2H-tungsten telluride in No. 194, point defect Te_W / HSE06 / (+/0) charge transition level above the VBM: 0.27 eV / (+/0) charge transition level below the CBM: 0.97 eV / (0/−) charge transition level above the VBM: 0.77 eV / (0/−) charge transition level below the CBM: 0.47 eV / (−/2−) charge transition level above the VBM: 0.88 eV / (−/2−) charge transition level below the CBM: 0.36 eV
rhombohedral lanthanum aluminum oxide in No. 167, Hf_Al-Hf_Al associate / HSE06 (remark: the host may rearrange around Hf_Al–Hf_Al(0)) / (2+/0) charge transition level above the VBM: 4.90 eV / (2+/0) charge transition level below the CBM: 0.56 eV
Ag₂Zr(SeO₃)₂F₂ in No. 64, point defect Nb_Zr / r2SCAN with HSE06 band edges (remark: further charges may be stable) / (+/−) charge transition level above the VBM: 2.31 eV / (+/−) charge transition level below the CBM: 1.45 eV
barium calcium silicide (Ba₃CaSi₂) in No. 72, point defect V_Ca / HSE06 (remark: further charges may be stable) / (3+/2+) charge transition level above the VBM: 0.00 eV / (3+/2+) charge transition level below the CBM: 0.34 eV / (2+/2−) charge transition level above the VBM: 0.10 eV / (2+/2−) charge transition level below the CBM: 0.24 eV
CdSiSb2 in I-42d, Cd on Sb's site / DD-RSH-CAM / (+/0) charge transition level above the VBM: 0.43 eV / (+/0) charge transition level below the CBM: 0.52 eV / (0/−) charge transition level above the VBM: 0.47 eV / (0/−) charge transition level below the CBM: 0.47 eV
CuGa₂AsTe₂ in No. 119, point defect V_Te / HSE06 / (0/2−) charge transition level above the VBM: 0.63 eV / (0/2−) charge transition level below the CBM: 0.31 eV
marcasite-type osmium ditelluride, point defect As_Te / DD-RSH-CAM / (0/−) charge transition level above the VBM: 0.01 eV / (0/−) charge transition level below the CBM: 0.98 eV
marcasite FeS2 in Pnnm, F on S's site / DD-RSH-CAM / (0/−) charge transition level above the VBM: 1.72 eV / (0/−) charge transition level below the CBM: 0.45 eV
Ag₂CdSnSe₃S in No. 8, point defect V_Se, site 2a at 0.63 0 0.23 / HSE06 (remark: further charges may be stable) / (2+/0) charge transition level above the VBM: 0.15 eV / (2+/0) charge transition level below the CBM: 0.67 eV
rhombohedral barium titanium oxide, point defect Baᵢ / r2SCAN with HSE06 band edges / (2+/+) charge transition level above the VBM: 3.55 eV / (2+/+) charge transition level below the CBM: 0.42 eV
amorphous Si3N4, Ru on Si's site, mean over sites / r2SCAN (remark: the same calculation in HSE06 failed its lab check in oxides; a learned potential made the glass) / (2+/+) charge transition level above the VBM: -0.40 eV / (+/0) charge transition level above the VBM: 0.26 eV / (0/−) charge transition level above the VBM: 1.41 eV / (−/2−) charge transition level above the VBM: 2.20 eV
roterbärite (BiCuPdSe₃), point defect V_Se, site 4a at 0.23 0.13 0.91 / HSE06 (remark: further charges may be stable) / (2+/0) charge transition level above the VBM: 0.28 eV / (2+/0) charge transition level below the CBM: 0.72 eV
Ga7AlP8 in F-43m, interstitial Ga / r2SCAN with HSE06 band edges (remark: further charges may be stable) / (3+/+) charge transition level above the VBM: 0.67 eV / (3+/+) charge transition level below the CBM: 1.60 eV
pyrite-type platinum pernitride, point defect O_N / HSE06 / (+/0) charge transition level above the VBM: 1.55 eV / (+/0) charge transition level below the CBM: 0.90 eV
Ca2AgBiS4 in Fmm2, S vacancy, site 8d at 0.24 0 0.71 / DD-RSH-CAM (remark: further charges may be stable) / (2+/0) charge transition level above the VBM: 0.72 eV / (2+/0) charge transition level below the CBM: 0.70 eV
chalcostibite copper antimony disulfide in No. 62, point defect Te_Sb / DD-RSH-CAM (remark: further charges may be stable) / (+/−) charge transition level above the VBM: 0.96 eV / (+/−) charge transition level below the CBM: 0.83 eV
magnesium cadmium oxide (MgCd₇O₈) in No. 156, point defect V_O, site 1b at 1/3 2/3 0.89 / r2SCAN with HSE06 band edges (remark: further charges may be stable) / (2+/0) charge transition level above the VBM: 1.17 eV / (2+/0) charge transition level below the CBM: 0.29 eV
RbH₂PO₃ (rubidium dihydrogen phosphite) in No. 14, point defect Hᵢ / r2SCAN with HSE06 band edges / (+/−) charge transition level above the VBM: 4.02 eV / (+/−) charge transition level below the CBM: 4.08 eV
Cu₂Al₂Te₃Se in No. 5, point defect Cr_Cu / DD-RSH-CAM / (+/0) charge transition level above the VBM: 0.84 eV / (+/0) charge transition level below the CBM: 1.64 eV
BiAsSe₃ in No. 11, point defect V_Se, site 2e at 0.58 0.25 0.37 / DD-RSH-CAM (remark: further charges may be stable; By its imaginary polar vibration the perfect crystal would distort at 0 K, and these numbers are for the undistorted form) / (2+/0) charge transition level above the VBM: 0.51 eV / (2+/0) charge transition level below the CBM: 0.14 eV
calcium zirconium oxide (Ca₂ZrO₄) in No. 55, point defect Nb_Zr / r2SCAN with HSE06 band edges / (+/0) charge transition level above the VBM: 4.10 eV / (+/0) charge transition level below the CBM: 1.37 eV / (0/−) charge transition level below the CBM: 0.49 eV
Li₃BN₂ (lithium nitridoborate) in No. 14, point defect Bᵢ / HSE06 (remark: further charges may be stable) / (2−/3−) charge transition level above the VBM: 4.29 eV / (2−/3−) charge transition level below the CBM: 0.41 eV
antiperovskite Mg₃BiN, point defect Bi_N / DD-RSH-CAM / (+/0) charge transition level above the VBM: 0.11 eV / (+/0) charge transition level below the CBM: 1.01 eV
aluminum germanide (Al₆Ge₅) in No. 167, point defect V_Ge, site 18e at 0.35 0 0.25 / HSE06 / (0/−) charge transition level above the VBM: 0.36 eV / (0/−) charge transition level below the CBM: 0.47 eV / (−/2−) charge transition level above the VBM: 0.44 eV / (−/2−) charge transition level below the CBM: 0.39 eV / (2−/3−) charge transition level above the VBM: 0.63 eV / (2−/3−) charge transition level below the CBM: 0.20 eV